At the r2SCAN+rVV10 level, Rb2La3AsS4 [R-3m] shows a first-step mass loss due to S release of 2.0 %.

According to r2SCAN+rVV10, In1 Mo2 Nb1 S6 [P-62m] has a first-step mass loss due to S release of 21.7 %.

At the r2SCAN+rVV10 level, S5 Sc2 Sr2 [Cmcm] shows a first-step mass loss due to S release of 4.5 %.

At the r2SCAN+rVV10 level, TlGaS2 [I4/mcm] shows a first-step mass loss due to S release of 9.5 %.